Calculated properties

| Crystal | Space group | Case | Functional | Remark | Smallest-magnitude ¹¹⁹Sn A-tensor principal component [MHz] | Intermediate-magnitude principal value of the ¹¹⁹Sn hyperfine tensor [MHz] | Largest-magnitude principal value of the ¹¹⁹Sn hyperfine tensor [MHz] |
|---|---|---|---|---|---|---|---|
| rutile SnO2 | P42/mnm | In on Sn's site next to N on O's site, charge +3, spin 1/2, about C1 symmetry, nucleus: Sn with 6 O at 2.02 to 2.35 Å, 3.38 Å from the atom with the most spin | HSE | the isotropic part lacks core polarization | -33.4 | -33.8 | -41.4 |
| carbon (C) | Fd3̄m | O substitutional neighboring a Sn substitutional (O_C–Sn_C), charge -1, spin 1/2, about C1 symmetry, nucleus: Sn with 1 O at 1.84 Å and 7 C at 1.92 to 2.56 Å, part of the defect, 2.52 Å from the atom with the most spin | HSE | the isotropic part lacks core polarization | 177 | 193 | 201 |
| α-quartz SiO2 | P3221 | Hf on Si's site next to Sn on Si's site, charge +1, spin 1/2, about C1 symmetry, nucleus: Sn with 4 O at 1.90 to 2.01 Å, part of the defect, 2.01 Å from the atom with the most spin | HSE | the isotropic part lacks core polarization | 383 | 390 | 426 |